Within WC, the (010) surface of Ba3Cu2O5 in Immm (6.1 Å film) (remark: doubtful: it includes the strain energy of another functional's geometry) is found to have a specific surface energy of 0.91 J m-2. A (110) slab of CuGaY2 in Fm-3m (4.9 Å slab) was studied in PBEsol (remark: doubtful), where its work function φ equals 3.47 eV.